Calculated properties

orthorhombic CsPbBr3 (ε_[010] = +0.8%, uniaxial) was studied in r²SCAN, where its energy relative to the unstrained structure equals 0.144 meV per atom and its uniaxial stress σ (positive in tension) equals 0.149 GPa.
cubic Au3VSe4 (P-43m, No. 215) ((110) biaxial strain, ε = +1.5%) was studied in WC, where its energy relative to the unstrained structure equals 1.910 meV per atom and its average in-plane normal stress (+ tensile, − compressive) equals 0.797 GPa.
monoclinic Cu2CdSnSSe3 (Cm, No. 8) (ε_[010] = +3%, uniaxial) was studied in r²SCAN, where its energy relative to the unstrained structure equals 4.468 meV per atom and its uniaxial stress σ (positive in tension) equals 2.004 GPa.
Within WC, trigonal PbGe8Si3 (P3m1, No. 156) ([1-100]–[11-20] shear strain: +0.75%) is found to have an energy relative to the unstrained structure of 0.032 meV per atom and a shearing stress of 0.127 GPa.
tetragonal Mg5SeTe4 (I-4m2, No. 119) ((001) plane strained biaxially by -3%, remaining dimensions unchanged) was studied in r²SCAN, where its energy relative to the unstrained structure equals 16.45 meV per atom and its average in-plane normal stress (+ tensile, − compressive) equals -2.905 GPa.
trigonal LaCoPoO6 (P312, No. 149) ((0001) biaxial strain, ε = +3%) was studied in PET-MAD-S 1.6 (machine-learned potential), where its energy relative to the unstrained structure equals 19.82 meV per atom and its average in-plane normal stress (+ tensile, − compressive) equals 7.489 GPa.
Within BLYP+D3(BJ)-ATM, cubic BeZn3Te4 (P-43m, No. 215) ((001) biaxial strain, ε = +1.5%) is found to have an energy relative to the unstrained structure of 2.549 meV per atom and an average in-plane normal stress (+ tensile, − compressive) of 1.012 GPa.
Within r2SCAN+D3(BJ)-ATM, cubic RbTaF6 (Fm-3m, No. 225) (ε_[001] = +1%, uniaxial) is found to have an energy relative to the unstrained structure of 0.298 meV per atom and a uniaxial stress σ (positive in tension) of 0.354 GPa.